First-principles data

Within PBE, c-ZrO<sub>2</sub> (remark: without LO-TO splitting) is found to have a highest Γ-point phonon frequency of 546 cm-1. Experimentally, ZrO2 (monoclinic, P21/c) has a highest zone-centre phonon of 757 cm⁻¹ (highest Raman-active mode, Raman spectroscopy). Within PBE, orthorhombic Fe<sub>4</sub>Co<sub>3</sub>Pd (Cmmm, #65) is found to have a unit-cell parameter a of 5.866 Å, a b of 11.54 Å, a length of lattice vector c of 2.889 Å, a ρ of 8.601 g/cm3 and a mean NN distance of 2.482 Å. cubic PtSi (Pm-3m, #221) (on the lattice of CoSi) was studied in PBE, where its c<sub>44</sub> equals 225.4 GPa and its polycrystalline Poisson's ratio ν (Hill average) equals 0.446. Within SevenNet-0 (machine-learned potential), orthorhombic ordered SrHf<sub>0.5</sub>Ti<sub>0.5</sub>O<sub>3</sub> (Amm2, #38) (-2% biaxial strain in the (001) plane) is found to have a strain energy of 10.37 meV/atom and a half-trace of the in-plane stress tensor (compression negative) of -6.347 GPa. Within GFN1-xTB (tight binding), tetragonal SnCSi<sub>6</sub> (P-42m, #111) (-1.5% biaxial strain in the (001) plane) is found to have a strain energy of 3.691 meV/atom and a half-trace of the in-plane stress tensor (compression negative) of -2.007 GPa. rhombohedral ZnSnO<sub>3</sub> (R3c, #161) (-1.2% biaxial strain in the (0001) plane) was studied in rigid-ion Morse (force field), where its V/N equals 11 A^3/atom. tetragonal In<sub>2</sub>GaPSb<sub>2</sub> (I-4m2, #119) (+1% uniaxial strain along [001]) was studied in r²SCAN, where its strain averaged over the two transverse directions equals -0.315 %. monoclinic SiP (C2/m, #12) was studied in PET-MAD-S 1.6 (machine-learned potential) (remark: doubtful: it includes the strain energy of another functional's geometry), where its heat of formation equals -0.2 eV/atom. In experiments on SiP (Cmc21), the formation enthalpy is -61.9 kJ/mol (298 K). Within Stillinger-Weber (force field), a 2D sheet of WSe<sub>2</sub> (-0.5% biaxial strain in its plane) (remark: without LO-TO splitting) is found to have a highest Γ-point phonon frequency of 363 cm-1. Within rigid-ion Morse (force field), Ba2TiSnO6 (Pmm2) (-1.2% biaxial strain in the (100) plane) (remark: doubtful) is found to have a V/N of 13 A^3/atom. cubic ZrIr<sub>4</sub>Zn (F-43m, #216) (at 3 GPa) was studied in LDA, where its unit-cell parameter a equals 7.222 Å, its ρ equals 16.32 g/cm3, its mean NN distance equals 2.693 Å, its minimum first-shell distance around Zn equals 2.993 Å, its longest Zn–neighbour distance in the first coordination sphere equals 3.127 Å and its (V − V<sub>0</sub>)/V<sub>0</sub> equals -1.083 %. Within MACE-MPA-0 (machine-learned potential), a 2D sheet of WS<sub>2</sub> (+1.5% uniaxial strain in its plane, at right angles to a shortest lattice vector) is found to have a strain energy of 1.547 meV/atom and an in-plane uniaxial stress (+ tensile, − compressive) of 1.049 N/m. orthorhombic PdPt<sub>2</sub>Ni (Pmmm, #47) was studied in PBE, where its V/N equals 14 A^3/atom. Within PBEsol, Fe3Ni2 (Fmmm) (+1% biaxial strain in the (001) plane, other dimensions held) is found to have a mean NN distance of 2.412 Å, a minimum first-shell distance around Fe of 2.408 Å and a longest Fe–neighbour distance in the first coordination sphere of 3.074 Å. Within PBE, rhombohedral ordered HgSe<sub>0.5</sub>Te<sub>0.5</sub> (R3m, #160) (remark: without LO-TO splitting) is found to have a highest Γ-point phonon frequency of 148 cm-1. tetragonal Ge<sub>2</sub>CO<sub>2</sub> (I-4m2, #119) was studied in LDA, where its directional harmonic mean hole mass ⟨1/m<sub>h</sub>*⟩⁻¹ equals 0.610 m0, its Hill shear modulus equals 62.01 GPa, its Young's modulus (Voigt–Reuss–Hill average) equals 150.7 GPa, its c<sub>11</sub> equals 353.4 GPa and its c<sub>12</sub> equals 26.35 GPa.